formula	system	functional	remark	result
CH2N adsorbed on Ru(10-11)	-	r2SCAN+rVV10//rev-vdW-DF2	the same calculation in rev-vdW-DF2 missed its lab check	formation energy referenced to gas-phase CH$_{4}$, NH$_{3}$ and H$_{2}$ 0.46 eV
an O vacancy holding one H in amorphous In2O3	mean over sites, Fermi level at the conduction band minimum, against ½O2 and ½H2	HISS	a learned potential made the glass; not checked against measurements	charged-state formation energy (q = +1) 3.01 eV
interstitial O in amorphous InGaZnO4 of low density (5.53 g/cm³)	at a site where it rests at charge 0 as a peroxide ion, with O bonded to In at 2.29 Å, In at 2.29 Å, and O bonded to In at 2.12 Å, In at 2.22 Å, In at 2.31 Å, Fermi level at the conduction band minimum, against ½O2	hybrid DFT (HSE06)	a learned potential made the glass; not checked against measurements, and a related check on crystals missed; a single hole may be bound too weakly; one site in one model	charged-state formation energy (q = -1) 0.24 eV
interstitial O in a non-crystalline In-Ga-Zn mixed oxide (In:Ga:Zn = 1:1:2 by moles of metal)	at a site where it rests at charge 0 as a peroxide ion, with O bonded to Ga at 2.13 Å, Zn at 2.16 Å, In at 2.22 Å, and O bonded to Ga at 1.91 Å, Zn at 2.10 Å, Zn at 2.11 Å, Fermi level at the conduction band minimum, against ½O2	HSE06 (relaxed in HSE06)	a learned potential made the glass; not checked against measurements, and a related check on crystals missed; one site in one model	charged-state formation energy (q = 0) 1.20 eV; charged-state formation energy (q = -1) 0.57 eV